Simulation summary

We ran optB88-vdW on orthorhombic P2Se5 (Fdd2, orthorhombic) (biaxial ε_∥ = +2.4%, (100) plane) and found that its calculated E_g is 0.28 eV.
We ran DFT-r2SCAN on orthorhombic C4Hf3Ti (Cmmm, orthorhombic) and found that its N(E) within ~0.2 eV of E_F is 0.122 states/eV per atom.
We ran DFT-PBE on monoclinic Cd4Se3Te3Zn2 (Cm, monoclinic) (uniaxial [010] strain of -3.6%) and found that its lattice constant a is 16.54 Å, its b lattice parameter is 4.255 Å, its c-axis length is 10.70 Å, its crystal density is 5.488 g/cm³, its nearest-neighbor distance averaged over all atoms is 2.618 Å and its shortest center-to-vertex distance in the Zn coordination polyhedron is 2.474 Å.
We ran DFT-PBEsol on tetragonal LaMg2O2P (I4/mmm, tetragonal) and found that its formation enthalpy is -2.13 eV/atom.
In experiments on Bi2Rb (Fd-3m), the band gap is 0 eV (a metal, no gap). When Laves phase Bi2Rb is calculated with r2SCAN+rVV10, the calculated E_g is 0.00 eV.
We ran DFT-PBE on Sc2CO (P-6m2) and found that its N(E) within ~0.2 eV of E_F is 0.061 states/eV per atom.
We ran DFT-PBEsol on Ir3PdGeSi3 (Pm) and found that its average volume per atom is 14.6 Å3/atom.
When trigonal AuBiSeTe (P3m1, trigonal) (pressurized to 2 GPa) is calculated with DFT-PBE, the N(E) within ~0.2 eV of E_F is 0.228 states/eV per atom and the mean carrier speed at the Fermi energy is 3.281 10⁵ m/s.